Computed values

Rb₂SF₄Br₂ (No. 139) by PBEsol (remark: doubtful) → direction-averaged hole mass mh (harmonic mean) 0.542 m₀
Si4Se7S (P3m1) by r²SCAN+D4 → direction-averaged hole mass mh (harmonic mean) 0.401 m₀, ΔE_mix vs. P-3m1 SiS₂ and P-3m1 SiSe₂ 7.403 meV per atom
SrCu2Te2 (I4/mmm), +1.2% uniaxial strain along [100] by r2SCAN → computed band gap 0.7 eV
LaIrSn3 (I4mm) by HSE06 → D(E) averaged from about 0.2 eV below to about 0.2 eV above EF 0.264 states/eV per atom